Calculated properties

With r2SCAN on r2SCAN+rVV10 geometries, we obtain for a surface Hf atom (bonded to 4 F and 4 O; 2.2 Å below the adsorbate-free surface's top heavy atom) beside intact adsorbed hexafluoroacetylacetone (enol) on fluorinated m-HfO2(-111) at a coverage of 18.3 F atoms nm⁻² (coverage 0.76 per nm²) (remark: the surface is metastable, as it has a lower form; a bond of the surface opens) a ground-state QTAIM charge of Hf of 2.75 e and a Bader charge of Hf with the core hole (hole charge included) of 2.94 e. Calculations on a Hf atom (in H2HfO2; bonded to 2 O, and to 3 O of the surface) of the adsorbed product of the step O-H* + O-Hf(OH)3* → (O)2Hf(OH)2* + H2O (earlier: HfCl4 binds at O-H and loses Cl as HCl, then H2O replaces the grafted group's Cl with OH, releasing HCl (three times)) on amorphous SiO2 bearing 4.1 OH groups per square nanometer (coverage 0.69 per nm²) with r2SCAN on r2SCAN+rVV10 geometries (remark: one small patch, and a learned potential made the glass; the surface is metastable, as it has a lower form; the product may have lower forms) yield a ground-state QTAIM charge of Hf of 2.65 e, a Bader charge of Hf with the core hole (hole charge included) of 2.85 e and a number of electrons gained by the adsorbate on core-hole formation from Bader analysis, which overestimates the charge transfer of 0.46. Calculations on a Hf atom (bonded to 5 O at 1.99 to 2.34 Å and 1 F at 2.18 Å; bonded to the added F; 5.4 Å into the monoclinic HfO2(010) from the electrode's outer plane) at F on O's site (4.4 Å into the monoclinic HfO2(010) from the electrode's outer plane) in a stack of TiN(001)/m-HfO2(010)/TiN(001) stack with DFT (r2SCAN) (remark: one small model of the interface; the stack has a lower, rebuilt form; includes a wider rearrangement of the stack) yield a ground-state QTAIM charge of Hf of 2.72 e. With r2SCAN+rVV10, we obtain for one Hf atom on a perfect, vacancy-free 1T-PtS2 ML sheet (freestanding) (where it lands) a Bader charge on the Hf atom of 2.04 e, a m_Hirshfeld(Hf) of 0.00 μB, a total spin moment of the cell of 0 μB, a closest Hf–S distance of 2.40 angstrom and a closest Hf–Pt distance of 2.56 angstrom. Calculations on a nearest-neighbor Ga_Hf–N_O pair in ordered Hf0.5Zr0.5O2 [Pc] (polar orthorhombic phase, Hf and Zr in alternate (001) planes, charge -2, on the O site with 2 Hf at 2.12 to 2.24 Å and 2 Zr at 2.15 to 2.26 Å) with DFT (r2SCAN) yield a Bader effective charge of an individual Hf atom at a distance of 2.8 Å from the defect center of 2.63 e, a Bader effective charge of an individual Zr atom at a distance of 2.8 Å from the defect center of 2.62 e, a Bader effective charge of an individual O atom at a distance of 2.9 Å from the defect center of -1.33 e, a Bader effective charge of an individual O atom at a distance of 3.0 Å from the defect center of -1.32 e, a Bader effective charge of an individual O atom at a distance of 3.3 Å from the defect center of -1.35 e and a Bader effective charge of an individual O atom at a distance of 3.4 Å from the defect center of -1.33 e.